r²SCAN+rVV10 run on β-Si3N4(0001) with 6.0 NH2 and 6.0 NH per nm², reaction N-AlEt2* + NH3 + NH3 → N-AlEt(NH2)* + C2H6 + NH3 (co-reactant's ligand exchange; following N-H* + AlEt3 → N-AlEt2* + C2H6; the grafted Al is bonded to one N and two NH2 of the surface), 1.50 nm² cell (remark: includes a rearrangement of the surface; other bonds change too) finished: zero-point correction to the co-adsorption energy of both molecules before reaction = 0.20 eV